DFT results

| crystal | space group | case | method | result |
|---|---|---|---|---|
| YGaO3 | C2/m | - | SevenNet-l3i5 (machine-learned potential) | incompressibility 128 GPa |
| rutile SnO2 | P42/mnm | +2.4% [001]/[100] shear strain | DFT (LDA) | strain energy per atom 2.003 meV per atom; τ 2.252 GPa |